La4As2SSe2 in C2/m, +2% uniaxial strain along [010], other dimensions held by HSE => calculated band gap 0.00 eV
ZrTeSe4 in C2/m by PET-MAD-S 1.6+D3(BJ) (machine-learned potential) => formation energy per atom -0.78 eV per atom
RhPd in I4_1/amd by GGA-PBEsol => electronic DOS in a window of about ±0.2 eV centered on the Fermi energy 1.731 states/eV per atom, average Fermi velocity 3.043 10⁵ m/s
Ti3Si4C7 in R3m, at 1.5 GPa by r²SCAN => relative change in volume ΔV/V_0 -0.750 %